DFT results

Calculations on KPdSn (C2/m, no. 12) with r2SCAN meta-GGA yield a partial DOS of Pd 4d states at EF per eV and Pd atom of 0.15, a partial DOS of Sn 5s states at EF per eV and Sn atom of 0.014 and a partial DOS of Sn 5p states at EF per eV and Sn atom of 0.44.